Computed values

Calculations on AlHCl2* → AlHCl* + Cl* on θ-CuAl2(101) (Al/Cu-terminated) with RPBE//rev-vdW-DF2 yield an activation energy from the adsorbed reactant of 0.16 eV and an E_a,app (from the gas-phase reactant) of -0.60 eV.
With transition-state theory on rev-vdW-DF2//r2SCAN+rVV10, we obtain for the reaction Si-H* + WF6 → Si-WF5* + HF (ligand exchange on a hydrogen-ended surface) on 4H-SiC(0001), with one H on each top Si atom (0.98 nm² cell) (remark: not checked against measurements; a lower path may exist; on the hexagonally stacked one of this polytype's two terraces) a common logarithm of the rate coefficient in s⁻¹ for reaction from the adsorbed state at T = 300 °C of -13.9 and a common logarithm of the rate coefficient in s⁻¹ for reaction from the adsorbed state at T = 400 °C of -10.0.